## Co2Fe3Ni [Cmmm, orthorhombic], biaxially strained by +1.5% in the (010) plane
EAM (force field) results
remark: doubtful: it relaxed to a cell whose proportions differ from the given one's by over 8%
total energy per atom referenced to zero strain: 4.904 meV atom⁻¹
half-trace of the in-plane stress tensor (compression negative): 4.424 GPa

## Pb2Sn2SeSTe2 [Pm], +0.5% biaxial strain in the (001) plane
PBE results
total energy per atom referenced to zero strain: 0.292 meV atom⁻¹
half-trace of the in-plane stress tensor (compression negative): 0.317 GPa

## As2Ga7P5 [R3m, rhombohedral], biaxially strained by -1.5% in the (10-10) plane
SevenNet-0 (machine-learned potential) results
total energy per atom referenced to zero strain: 3.548 meV atom⁻¹
half-trace of the in-plane stress tensor (compression negative): -1.781 GPa

## 15R-ZnS [R3m], +1% uniaxial strain along [1-100]
PBE results
total energy per atom referenced to zero strain: 0.472 meV atom⁻¹
uniaxial stress (+ tensile, − compressive): 0.886 GPa

## calcium magnesium silicide [Pnma, orthorhombic], (001) biaxial strain, ε_∥ = -2.25%, ε_⊥ = 0
PET-MAD-S 1.6 (machine-learned potential) results
total energy per atom referenced to zero strain: 9.799 meV atom⁻¹
half-trace of the in-plane stress tensor (compression negative): -3.203 GPa

## diopside (calcium magnesium disilicate) [C2/c, monoclinic], biaxially strained by +1% in the (001) plane
rigid-ion Morse (force field) results
total energy per atom referenced to zero strain: 1.334 meV atom⁻¹
half-trace of the in-plane stress tensor (compression negative): 1.824 GPa

## Hg4SSe3 [P3m1], +2.4% biaxial strain in the (0001) plane
PBEsol results
total energy per atom referenced to zero strain: 8.413 meV atom⁻¹
half-trace of the in-plane stress tensor (compression negative): 1.993 GPa

## tricalcium tungstate [P21/c, monoclinic], (001) biaxial strain, ε_∥ = +1.6%, ε_⊥ = 0
SevenNet-l3i5 (machine-learned potential) results
total energy per atom referenced to zero strain: 6.012 meV atom⁻¹
half-trace of the in-plane stress tensor (compression negative): 4.316 GPa

## AlGa2O6Sc [Cm, monoclinic], biaxially strained by +3% in the (001) plane
MACE-MPA-0 (machine-learned potential) results
total energy per atom referenced to zero strain: 19.07 meV atom⁻¹
half-trace of the in-plane stress tensor (compression negative): 8.844 GPa

## wurtzite CdS [P63mc], +2% biaxial strain in the (10-10) plane, other dimensions held
vdW-DF-cx results
total energy per atom referenced to zero strain: 7.963 meV atom⁻¹
half-trace of the in-plane stress tensor (compression negative): 2.424 GPa

## M'-YTaO4 [P2/c], -0.5% biaxial strain in the (100) plane
AM05 results
total energy per atom referenced to zero strain: 0.519 meV atom⁻¹
half-trace of the in-plane stress tensor (compression negative): -1.379 GPa

## Pb2SiGe3 [P3m1], +3% biaxial strain in the (0001) plane, other dimensions held
PET-OMat-S (machine-learned potential) results
total energy per atom referenced to zero strain: 16.37 meV atom⁻¹
half-trace of the in-plane stress tensor (compression negative): 2.757 GPa

## Ga4S2SeTe [Fmm2, orthorhombic], under uniaxial strain of -1.5% in the [001] direction, other dimensions fixed
PET-OMAD-S (machine-learned potential) results
total energy per atom referenced to zero strain: 0.435 meV atom⁻¹
uniaxial stress (+ tensile, − compressive): -0.469 GPa

## lithium metagallate [Pna21, orthorhombic], under uniaxial strain of -1.5% in the [010] direction, other dimensions fixed
MACE-MPA-0+D3(BJ) (machine-learned potential) results
total energy per atom referenced to zero strain: 1.155 meV atom⁻¹
uniaxial stress (+ tensile, − compressive): -2.294 GPa

## MgNbO6Ta [P-421m, tetragonal], under uniaxial strain of -0.8% in the [001] direction
r2SCAN results
total energy per atom referenced to zero strain: 0.764 meV atom⁻¹
uniaxial stress (+ tensile, − compressive): -2.700 GPa

## MgO2Zn [Pm, monoclinic], (010) biaxial strain, ε_∥ = +2%, ε_⊥ = 0
PET-OMat-S (machine-learned potential) results
total energy per atom referenced to zero strain: 7.856 meV atom⁻¹
half-trace of the in-plane stress tensor (compression negative): 4.976 GPa

## anatase-type zirconium oxide, (001) biaxial strain, ε_∥ = +2%, ε_⊥ = 0
r2SCAN results
total energy per atom referenced to zero strain: 14.82 meV atom⁻¹
half-trace of the in-plane stress tensor (compression negative): 7.936 GPa

## GeSi5N8 [Pm], -2.4% biaxial strain in the (010) plane
GFN1-xTB (tight binding) results
total energy per atom referenced to zero strain: 16.35 meV atom⁻¹
half-trace of the in-plane stress tensor (compression negative): -9.613 GPa

## delafossite copper indium oxide [R-3m, rhombohedral], (11-20) biaxial strain, ε_∥ = +2.25%, ε_⊥ = 0
PBEsol results
total energy per atom referenced to zero strain: 14.84 meV atom⁻¹
half-trace of the in-plane stress tensor (compression negative): 7.345 GPa

## tantalum(V) oxide [C2/m, monoclinic], biaxially strained by -0.5% in the (001) plane
LDA results
total energy per atom referenced to zero strain: 1.046 meV atom⁻¹
half-trace of the in-plane stress tensor (compression negative): -2.181 GPa

## Al2Ge2Te5 [P-3m1, trigonal], biaxially strained by +1.2% in the (0001) plane
LDA results
total energy per atom referenced to zero strain: 2.236 meV atom⁻¹
half-trace of the in-plane stress tensor (compression negative): 1.175 GPa

## O4TaW [P-421m, tetragonal], under uniaxial strain of -3% in the [100] direction
PET-OMat-S (machine-learned potential) results
total energy per atom referenced to zero strain: 3.997 meV atom⁻¹
uniaxial stress (+ tensile, − compressive): -3.018 GPa

## Pb2SeTe [P4mm, tetragonal], under uniaxial strain of -1% in the [001] direction
r2SCAN results
total energy per atom referenced to zero strain: 0.786 meV atom⁻¹
uniaxial stress (+ tensile, − compressive): -0.757 GPa

## AlGa3N4 [P3m1, trigonal], under uniaxial strain of -1.5% in the [11-20] direction
GFN1-xTB (tight binding) results
total energy per atom referenced to zero strain: 1.314 meV atom⁻¹
uniaxial stress (+ tensile, − compressive): -2.196 GPa

## BrClK2 [R-3m, rhombohedral], biaxially strained by -2% in the (0001) plane
r2SCAN+rVV10 results
total energy per atom referenced to zero strain: 2.299 meV atom⁻¹
half-trace of the in-plane stress tensor (compression negative): -0.522 GPa

## cadmium dichloride [R-3m, rhombohedral], (0001) biaxial strain, ε_∥ = +3%, ε_⊥ = 0
PBE+D3 results
total energy per atom referenced to zero strain: 8.881 meV atom⁻¹
half-trace of the in-plane stress tensor (compression negative): 2.086 GPa

## Ge2PbSi [Pmm2, orthorhombic], under uniaxial strain of +4.5% in the [100] direction
PET-OMAD-S (machine-learned potential) results
total energy per atom referenced to zero strain: 10.98 meV atom⁻¹
uniaxial stress (+ tensile, − compressive): 3.026 GPa

## Si4Ti2VW [Pmm2, orthorhombic], biaxially strained by -0.75% in the (001) plane
SevenNet-l3i5 (machine-learned potential) results
remark: doubtful: it relaxed to a cell whose proportions differ from the given one's by over 8%
total energy per atom referenced to zero strain: 1.464 meV atom⁻¹
half-trace of the in-plane stress tensor (compression negative): -2.178 GPa

## HgZnSSe [P3m1], -1.5% biaxial strain in the (0001) plane
PBE results
total energy per atom referenced to zero strain: 3.349 meV atom⁻¹
half-trace of the in-plane stress tensor (compression negative): -1.349 GPa

## Al4NiPt3 [R3, rhombohedral], under uniaxial strain of +3% in the [11-20] direction, other dimensions fixed
PET-OMat-S (machine-learned potential) results
total energy per atom referenced to zero strain: 10.55 meV atom⁻¹
uniaxial stress (+ tensile, − compressive): 7.577 GPa

## Ag5Al5Cu2 [P3m1, trigonal], [1-100], [11-20] shear strain component = +4.5%
optB88-vdW results
remark: doubtful
total energy per atom referenced to zero strain: 0.450 meV atom⁻¹

## Hf4N5Zr [I4/mmm, tetragonal], biaxially strained by +2% in the (001) plane
PET-MAD-S 1.6 (machine-learned potential) results
total energy per atom referenced to zero strain: 15.42 meV atom⁻¹
half-trace of the in-plane stress tensor (compression negative): 10.01 GPa